Simulation summary

1. K3NbO2Se2 [Fmm2]: DFT (LDA) calculated band gap E$_{g}$ 2.7 eV
2. germanium diselenide [I-42d], Zn substituting for Ge, 1 in 10: PET-OMat-S (machine-learned potential) energy of substitution 0.9 eV